{"formula": "Ca2ZnO3", "sg": "Pnma", "xc": "r2SCAN+D3(BJ)-ATM", "remark": "doubtful", "directionally averaged hole effective mass (harmonic mean) [m0]": 3.858}
{"formula": "Ba3PtO4", "sg": "I4/mmm", "xc": "r2SCAN+rVV10", "remark": "doubtful", "directionally averaged hole effective mass (harmonic mean) [m0]": 2.813}
{"formula": "orthorhombic PdCa₂O₄", "sg": "Cmmm, No. 65", "xc": "r2SCAN meta-GGA", "remark": "doubtful", "directionally averaged hole effective mass (harmonic mean) [m0]": 1.633}
{"formula": "tetragonal Co₂NbTaSiGe", "sg": "I-4, No. 82", "xc": "DFT (PBEsol)", "remark": "doubtful", "directionally averaged hole effective mass (harmonic mean) [m0]": 0.604}
{"formula": "orthorhombic Zn₃BaO₄", "sg": "Cmmm, No. 65", "xc": "DFT (PBEsol)", "remark": "doubtful: the gap is so narrow that the bands may be inverted", "directionally averaged hole effective mass (harmonic mean) [m0]": 0.812}
{"formula": "trigonal InSiO₃", "sg": "P-31m, No. 162", "xc": "DFT-LDA", "directionally averaged hole effective mass (harmonic mean) [m0]": 0.982, "VRH shear modulus G [GPa]": 56.55, "modulus of elasticity (Hill average) [GPa]": 148.6, "elastic constant C11 [GPa]": 251.6, "elastic constant C12 [GPa]": 104.0, "elastic constant C13 [GPa]": 81.40}
{"formula": "Hf2GeN4", "sg": "P-3m1", "xc": "DFT (PBEsol)", "directionally averaged hole effective mass (harmonic mean) [m0]": 0.864}
{"formula": "tetragonal CdCuAgSiTe₄", "sg": "I-4, No. 82", "xc": "mBEEF", "directionally averaged hole effective mass (harmonic mean) [m0]": 0.212}
{"formula": "monoclinic RhBiI₆", "sg": "C2, No. 5", "xc": "r2SCAN+D3(BJ)", "directionally averaged hole effective mass (harmonic mean) [m0]": 1.736}
{"formula": "rhombohedral Ga₂CaP₂O₇", "sg": "R32, No. 155", "xc": "OFR2", "directionally averaged hole effective mass (harmonic mean) [m0]": 1.930}
{"formula": "Ge4SSeTe2", "sg": "R3m", "xc": "rev-vdW-DF2", "directionally averaged hole effective mass (harmonic mean) [m0]": 0.307, "VRH shear modulus G [GPa]": 21.94, "modulus of elasticity (Hill average) [GPa]": 55.21, "elastic constant C11 [GPa]": 92.37, "elastic constant C12 [GPa]": 25.35}
{"formula": "trigonal SnPb₂S₂Te", "sg": "P3m1, No. 156", "xc": "DFT (PBEsol)", "remark": "doubtful: the gap is so narrow that the bands may be inverted", "directionally averaged hole effective mass (harmonic mean) [m0]": 0.177}